DFT results

At the DFT (r2SCAN) level, KCN [R3m] shows a shortest C–N bond length of 1.17 angstrom and a shortest K–N bond length of 2.86 angstrom.

At the DFT (r2SCAN) level, LaCoS3 [Pnma] shows an atomic volume of 18.6 Å³/atom.

According to r²SCAN+rVV10, AgAu2F12 [P-1] has a Néel transition temperature of 2.5 K, a T_ord (mean field) of 4.2 K, a Weiss temperature θW of 0.89 K, a bandwidth of the spin-wave dispersion of 3.5 meV, a spin-wave velocity vsw (maximum) of 0.91 km s⁻¹ and a magnon velocity (minimum) of 0.35 km s⁻¹.

According to DFT (r2SCAN), Ba2LaMg [P4mm] has a width of the energy range where the principal components of Re ε differ in sign of 0.00 eV and an absorptive part ε2 of the interband dielectric function averaged from 800 to 2500 nm of 34.

At the DFT (r2SCAN) level, Ta3Mn4Ga [P4/mmm] shows a number of 4p electrons per gallium atom in filled states of 2.7 and a gallium 4p band centre (filled states only, Fermi level at zero) of -3.64 eV.

At the DFT (r2SCAN) level, CrNi4Zn3 [P4/mmm] shows an average volume of chromium atoms by Bader partitioning of 10.7 Å^3, an average volume of nickel atoms by Bader partitioning of 12.2 Å^3 and an average volume of zinc atoms by Bader partitioning of 11.1 Å^3.

According to hybrid DFT (HSE06), NiFeGaO4 [P4122] has a size of the largest magnetic moment inside any iron atomic sphere of 4.04 μB, a size of the largest magnetic moment inside any nickel atomic sphere of 1.71 μB and a size of the largest magnetic moment inside any oxygen atomic sphere of 0.20 μB.

According to r²SCAN shifted to the HSE06 gap, Sr2Ge3O8 [P21/c] has a photon energy at which the direct absorption coefficient reaches 1 μm⁻¹ of 5.18 eV, a calculated onset energy in excess of the band gap Eg of 0.32 eV, a photon energy at which the direct absorption coefficient reaches 10 μm⁻¹ of 6.34 eV, an α_dir(589 nm) of 0.00 per μm and a η_max of an ideal 0.5 μm thick solar cell (direct transitions only) of 0.0 %.

According to DFT (r2SCAN), La4CeN5 [I4] has an unscreened Drude ħω_p of 2.41 eV, a smallest principal value of unscreened ħω_p of 2.27 eV, a lowest bulk plasmon energy of 12.06 eV, a solar energy absorption of an opaque layer of 71 %, a fraction of daylight transmitted by a 10-nm-thick film of 61 % and a width of the energy range where the principal components of Re ε differ in sign of 0.00 eV.

According to DFT (r2SCAN), La(SeO3)F [P21/c] has a calculated band gap of 4.32 eV.

At the hybrid DFT (HSE06) level, Cu2RhCl6 [P-1] shows a size of the largest magnetic moment inside any copper atomic sphere of 0.35 μB.

At the DFT (r2SCAN) level, Sc3TiC2Se2 [P3m1] shows an unscreened Drude ħω_p of 2.64 eV, a smallest principal value of unscreened ħω_p of 0.58 eV, a lowest bulk plasmon energy of 8.79 eV, an interband transition threshold of 0.36 eV, a solar energy absorption of an opaque layer of 61 % and a fraction of daylight transmitted by a 10-nm-thick film of 31 %.

At the DFT (r2SCAN) level, SrPdZnSn2 [P4/nmm] shows a formation energy of -0.59 eV per atom.

According to DFT (r2SCAN), Ti9Nb4Al11 [Cmmm] has a Ti 3d partial density of states at the Fermi level per eV per Ti atom of 0.87, a Nb 4d partial density of states at the Fermi level per eV per Nb atom of 0.55 and an Al 3p partial density of states at the Fermi level per eV per Al atom of 0.13.

According to DFT (r2SCAN), Hf2O(AsO4)2 [C2/m] has a calculated band gap of 5.06 eV.

At the r²SCAN+U level, SmFeGe2O7 [P21/c] shows an electric field gradient Vzz at Fe of 6.20 ×10²¹ V/m² and a (Vxx − Vyy)/Vzz at the Fe site of 0.38.